Co2NiGa3(110) slab (P4/mmm), t_film = 7.9 Å
functional: DFT-r2SCAN
magnetic moment: 0.28 μB per atom